DFT results

[r²SCAN] LaYCu2Hf4N8 (space group Amm2): K0 = 208 GPa
[PET-OMat-S (machine-learned potential)] Ba3Ga2 intermetallic (space group C2/c): K0 = 19 GPa
[HSE] Mg2Cd2HgSeTe4 (space group Cm): K0 = 40 GPa
[PET-OMat-S (machine-learned potential)] calcium nickel silver carbide (Ca2NiAgC) (space group P4/mmm): K0 = 67 GPa
[PET-MAD-S 1.6 (machine-learned potential)] Zn5SeTe4 (space group Cm): K0 = 49 GPa
[r²SCAN] Sr4SbAsBr2 (space group I-4m2): K0 = 28 GPa
[PET-OMat-S (machine-learned potential)] nickel molybdenum boride (NiMoB) (space group P4/nbm): K0 = 255 GPa
[r²SCAN] Ta4Re3Ir intermetallic (space group Pmmm): K0 = 296 GPa
[EAM (force field)] Ti3CuAl2 intermetallic (space group P2/m): K0 = 100 GPa
[PET-MAD-S 1.6 (machine-learned potential)] indium selenide (In3Se4) (space group Fd-3m): K0 = 53 GPa
[MACE-MPA-0 (machine-learned potential)] KLuO2 (space group P63/mmc): K0 = 86 GPa
[EAM (force field)] Ti4Cu2Al3Pt intermetallic (space group Amm2): K0 = 86 GPa